Calculated properties

- ordered Sn0.75Ge0.25O2 (Pmmm), biaxially strained by -0.5% in the (001) plane: PBEsol longest distance from Ge to its first shell of neighbours 1.981 Å, strain normal to the (001) plane 0.164 %
- PbSiGe (Cm): SevenNet-0 (machine-learned potential) (remark: doubtful: it relaxed to a cell whose proportions differ from the given one's by over 8%) energy of formation 0.27 eV per atom